| Formula | Space group | Case | Functional | Remark | Result |
|---|---|---|---|---|---|
| Na<sub>3</sub>Eu<sub>3</sub>Sb<sub>2</sub>Bi | #189 | - | GGA-PBEsol | - | E<sub>form</sub> -0.76 eV per atom |
| SiI4 | I-43m | - | HSE06+D3 | doubtful: two programs disagree under rev-vdW-DF2 | unit-cell edge length a 8.181 Å |
| C<sub>6</sub>H<sub>14</sub>N<sub>2</sub> | #14 | - | rVV10 | - | computed band gap 4.24 eV |
| SnPdTeSe<sub>3</sub> | #4 | -2% [010] uniaxial strain | r²SCAN | - | longest Pd bond length in the first coordination shell 2.820 Å; average transverse strain 0.619 % |
| Rh<sub>3</sub>PtAl<sub>4</sub> intermetallic | #166 | - | r²SCAN | - | density ρ 9.405 g/cm³; average distance from each atom to its closest neighbor 2.574 Å; unit-cell edge length a 4.242 Å; length of lattice vector c 20.79 Å; average Rh-site bond length (first coordination sphere) 2.728 Å |
| Al<sub>2</sub>La<sub>8</sub>Sb<sub>2</sub>SeS<sub>3</sub> | #12 | - | PET-OMat-S (machine-learned potential) | - | E<sub>form</sub> -1.36 eV per atom |
| NiCuAl<sub>2</sub> intermetallic | #123 | - | r²SCAN | - | computed band gap 0.00 eV |
| lithium ruthenium oxide Li<sub>4</sub>RuO<sub>4</sub> | #87 | - | HSE | - | magnetic moment 0.32 μB per atom |
| Hf3MnPd12 | P4/mmm | +3% shear strain between [001] and [110] | HISS | - | magnetic moment 0.30 μB per atom |
| magnesium beryllium cadmium sulfide MgBeCd<sub>4</sub>S<sub>6</sub> | #8 | - | r²SCAN | - | E<sub>form</sub> -0.99 eV per atom |
| In2Te | Fmm2 | - | PBEsol+D3(BJ) | - | density of states N(E) averaged over approximately E<sub>F</sub> ± 0.2 eV 0.321 states/eV per atom; average electron speed at the Fermi level 6.800 10⁵ m/s |
| IrCo<sub>2</sub>AgAl<sub>4</sub> intermetallic | #166 | - | MS-B86bl | doubtful: it includes the strain energy of another functional's geometry | E<sub>form</sub> -0.51 eV per atom |
| AlGa<sub>2</sub>B<sub>2</sub>As<sub>5</sub> | #160 | ordering with R3m symmetry, 30% of pairs unlike | r²SCAN | - | volume per atom 19.1 Å^3/atom |
| PdTe | Fm-3m | - | GGA-PBEsol | - | compression modulus 113 GPa |
| C<sub>28</sub>H<sub>15</sub>N<sub>5</sub> | #2 | P = 2 GPa | DFT-LDA | - | density of states N(E) averaged over approximately E<sub>F</sub> ± 0.4 eV 0.089 states/eV per atom |
| InSbTe<sub>3</sub> | #156 | - | r2SCAN+D3(BJ) | - | density ρ 6.374 g/cm³; average distance from each atom to its closest neighbor 2.970 Å; unit-cell edge length a 4.264 Å; length of lattice vector c 10.25 Å; average Te-site bond length (first coordination sphere) 3.038 Å |
| indium zinc oxide In<sub>2</sub>Zn<sub>2</sub>O<sub>5</sub> | #164 | with the lattice vectors of Sc<sub>2</sub>Zn<sub>2</sub>O<sub>5</sub> | GW (G0W0@PBE) | - | computed smallest direct gap 2.246 eV |
| nickel magnesium arsenide NiMgAs | #216 | - | GGA-PBEsol | - | density ρ 5.596 g/cm³; average distance from each atom to its closest neighbor 2.478 Å; unit-cell edge length a 5.723 Å; mean Mg-site bond distance (CN = 4) 2.478 Å |
| Y2AuPt3 | P4mm | on the lattice of Y2AuAg3 | DFT-LDA | - | computed band gap 0.00 eV |
| Hf<sub>6</sub>PdGa<sub>2</sub> intermetallic | #189 | - | PET-OMat-S (machine-learned potential) | - | volume per atom 20.0 Å^3/atom |
| Hg<sub>3</sub>STe<sub>2</sub> | #5 | ordering with C2 symmetry, 48% of pairs unlike | GGA-PBEsol | - | E<sub>form</sub> -0.10 eV per atom |
| sodium scandium titanium sulfide Na<sub>2</sub>ScTiS<sub>4</sub> | #10 | - | SevenNet-0 (machine-learned potential) | - | volume per atom 19.4 Å^3/atom |
| Ga2Sn4BiAs | Aem2 | +2.4% biaxial strain in the (001) plane | r2SCAN+SOC | - | density of states N(E) averaged over approximately E<sub>F</sub> ± 0.4 eV 0.131 states/eV per atom |
| MgPd<sub>5</sub>Cd<sub>2</sub> intermetallic | #139 | with the lattice vectors of MgPd<sub>5</sub>Zn<sub>2</sub> | PET-MAD-S 1.6 (machine-learned potential) | - | c<sub>44</sub> 116.2 GPa; ν<sub>VRH</sub> 0.377; polycrystalline P-wave velocity 4.924 km/s; aggregate shear-wave velocity V<sub>S</sub> 2.188 km/s; θ<sub>D</sub> from the mean sound velocity 300.8 K |